Formula, Symmetry, System, Theory, Remark, Highest-frequency Γ mode without LO–TO splitting [1/cm]
Y3CuAl3Sn2, #189, -, HSE06, without LO-TO splitting, 293
Sr3Al2As4, #15, at p = 1 GPa, r2SCAN, without LO-TO splitting, 353
HfAuGa, #216, -, PET-OMat-S (machine-learned potential), without LO-TO splitting, 167
HfTiSi2S8, #119, uniaxially strained by -1.5% along [100], PBEsol, without LO-TO splitting, 603
W3Si4, #139, under +2.25% shear between [110] and [001], r2SCAN, without LO-TO splitting, 444
TiTa2W, #123, at the lattice parameters of TiTa2Cr, r2SCAN, without LO-TO splitting, 263
Ti2NiAu, #99, "(100) biaxial strain, ε = -1.2%", PBEsol, without LO-TO splitting, 306
LaGa2Ge2, P-3m1, -, PBEsol, without LO-TO splitting, 214
Mg2ZnO3, #9, -, r2SCAN, without LO-TO splitting, 554
ordered AlAs0.8Sb0.2, #160, -, PBEsol, without LO-TO splitting, 379
MgCd2S3, #156, "(0001) biaxial strain, ε = -2%", PBEsol, without LO-TO splitting, 379
HgZnSn2Sb4, I-4, -, r2SCAN, without LO-TO splitting, 187
Mn2Ge, #194, under +1.5% shear between [0001] and [11-20], r2SCAN, without LO-TO splitting, 278
ordered Cd0.5Hg0.5O, #166, -, PBEsol, without LO-TO splitting, 637
W5Ag, #65, "(001) biaxial strain, ε = -2%", HSE06, without LO-TO splitting, 212
KAgZnSeS, #2, at the lattice parameters of KAgCdSeS, r2SCAN, without LO-TO splitting, 339